Q: What does DFT (PBEsol) give for As substituting for P (site 2 of 6) in GaB2P3 in Cm (1 in 12)?
A: The ΔE_sub is 0.60 eV.

Task: estimate the vdW-DF-cx result for the Sn_Ge defect in kesterite-type Ag2ZnGeSe4 (1 in every 5 substituted) (remark: doubtful: it includes the strain energy of another functional's geometry).
Answer: ΔE_sub -0.27 eV

Q: What does MACE-MPA-0 (machine-learned potential) give for the Zn_Mg defect in rhombohedral MgGd3O in R-3m, No. 166 (1 in every 6 substituted)?
A: The ΔE_sub is -0.29 eV.

Task: estimate the r2SCAN meta-GGA result for Cd substituting for In in Ca3Pt8In in R3m (1 in 4).
Answer: ΔE_sub 0.09 eV

Task: estimate the PET-OMat-S+D3(BJ) (machine-learned potential) result for the Ag_Ge defect in orthorhombic CuGeO3 (1 in every 8 substituted) (remark: not the ground state).
Answer: ΔE_sub 5.74 eV

Q: What does PET-OMAD-S (machine-learned potential) give for the As_Te defect (site 3 of 8) in trigonal ordered Cd0.875Zn0.125Te in P3m1, No. 156 (1 in every 24 substituted)?
A: The ΔE_sub is 1.18 eV.

Q: What does r²SCAN+rVV10 give for the P_S defect (next to 2 Cd and 2 Mg) in triclinic Mg3Cd3S2Te4 in P1, No. 1 (1 in every 6 substituted) (remark: doubtful: it includes the strain energy of another functional's geometry)?
A: The ΔE_sub is 2.67 eV.

Task: estimate the r2SCAN meta-GGA result for Cu substituting for Si in Co2Si in Pnma (1 in 8).
Answer: ΔE_sub 2.33 eV

Q: What does rVV10 give for the Br_Cl defect in monoclinic SrH4O2Cl2 in C2/c, No. 15 (1 in every 8 substituted)?
A: The ΔE_sub is 0.47 eV.

Task: estimate the r2SCAN meta-GGA result for the Hg_In defect in tetragonal Ca2Au3InAl4 in P-4m2, No. 115 (1 in every 4 substituted).
Answer: ΔE_sub 0.13 eV

Task: estimate the HSE06 hybrid DFT result for the Pt_Sn defect in NiAs-type SnCu (1 in every 16 substituted) (remark: doubtful: it includes the strain energy of another functional's geometry).
Answer: ΔE_sub 0.42 eV

Task: estimate the r²SCAN+SOC result for Hg substituting for Al in NbWAlC in P-3m1 (1 in 8).
Answer: ΔE_sub 1.06 eV

Task: estimate the r²SCAN+SOC result for the Ga_Au defect (site 1 of 2) in orthorhombic YAu3 in Pmmn, No. 59 (1 in every 24 substituted) (remark: doubtful: it includes the strain energy of another functional's geometry).
Answer: ΔE_sub 0.23 eV

Q: What does DFT (PBEsol) give for the Pb_Sb defect (site 2 of 2) in a sheet of InSbSe (1 in every 12 substituted)?
A: The ΔE_sub is 0.98 eV.

Task: estimate the OFR2 result for the As_Se defect (site 2 of 3) in monoclinic ordered Mg0.125Cd0.875Se0.75Te0.25 in C2, No. 5 (1 in every 18 substituted) (remark: doubtful: it includes the strain energy of another functional's geometry).
Answer: ΔE_sub 2.26 eV

Q: What does MS0 give for the Y_Gd defect in cubic Mg3Gd in Fm-3m, No. 225 (1 in every 8 substituted) (remark: not the ground state; doubtful: it includes the strain energy of another functional's geometry)?
A: The ΔE_sub is -0.33 eV.

Task: estimate the r²SCAN+rVV10 result for the Fe_Al defect (site 1 of 2) in trigonal In4Al2P3As3 in P3m1, No. 156 (1 in every 8 substituted).
Answer: ΔE_sub 2.07 eV

Task: estimate the MACE-MPA-0 (machine-learned potential) result for the Hf_In defect in monoclinic Mg2CuInSe4 in Cm, No. 8 (1 in every 6 substituted).
Answer: ΔE_sub -0.77 eV

Q: What does DFT-LDA give for the Br_O defect in orthorhombic Sn2CN2O in Pccn, No. 56 (1 in every 8 substituted) (remark: doubtful: it includes the strain energy of another functional's geometry)?
A: The ΔE_sub is 4.20 eV.

Task: estimate the r2SCAN meta-GGA result for the Pd_Ta defect in monoclinic TaTe4 in C2/c, No. 15 (1 in every 6 substituted) (remark: doubtful).
Answer: ΔE_sub 1.53 eV

Q: What does DFT-LDA give for the Sn_Mg defect (12-fold site) in tetragonal BaMg6Al2 in P4/mmm, No. 123 (1 in every 48 substituted) (remark: doubtful: it includes the strain energy of another functional's geometry)?
A: The ΔE_sub is -0.71 eV.

Task: estimate the DFT-LDA result for Si substituting for Ge (4-fold site) in ZrCuGe2 in P4/nmm (1 in 16) (remark: doubtful: it includes the strain energy of another functional's geometry).
Answer: ΔE_sub -0.11 eV

Q: What does r2SCAN meta-GGA give for the Pt_Ir defect (13-fold site) in orthorhombic Ti5MnIr6 in Immm, No. 71 (1 in every 12 substituted)?
A: The ΔE_sub is 0.01 eV.

Task: estimate the r2SCAN meta-GGA result for the Pb_Tl defect (site 1 of 2) in rhombohedral RbLaTl2I6 in R3, No. 146 (1 in every 6 substituted).
Answer: ΔE_sub 1.78 eV

Task: estimate the DFT (PBEsol) result for the In_Sc defect (site 2 of 2) in tetragonal ordered Sc0.8Ga0.2N in I4/mmm, No. 139 (1 in every 20 substituted).
Answer: ΔE_sub 4.79 eV

Task: estimate the SevenNet-0+D3(BJ) (machine-learned potential) result for H substituting for O (5-fold site) in Ca2SnO4 in Pbam (1 in 32).
Answer: ΔE_sub 4.34 eV

Task: estimate the r2SCAN meta-GGA result for the Ta_Y defect in tetragonal YAuO in P4/nmm, No. 129 (1 in every 8 substituted).
Answer: ΔE_sub 3.17 eV

Q: What does DFT (PBEsol) give for Cl substituting for Te (site 5 of 5) in Zn8Se3Te5 in P3m1 (1 in 15) (remark: doubtful)?
A: The ΔE_sub is 0.27 eV.

Q: What does HSE06 hybrid DFT give for the As_S defect (site 1 of 2) in orthorhombic CdS in Pmmn, No. 59 (1 in every 12 substituted) (remark: doubtful: it includes the strain energy of another functional's geometry)?
A: The ΔE_sub is 2.51 eV.

Task: estimate the DFT-LDA result for the Se_As defect in orthorhombic Na3AlAs2 in Ibam, No. 72 (1 in every 16 substituted) (remark: doubtful: it includes the strain energy of another functional's geometry).
Answer: ΔE_sub -0.34 eV

Q: What does r2SCAN meta-GGA give for the Co_Pt defect in cubic ZrPtIn in F-43m, No. 216 (1 in every 8 substituted)?
A: The ΔE_sub is 2.29 eV.

Q: What does DFT (PBEsol) give for the S_Se defect in cubic Ni3Bi2Se2 in I213, No. 199 (1 in every 8 substituted)?
A: The ΔE_sub is -0.37 eV.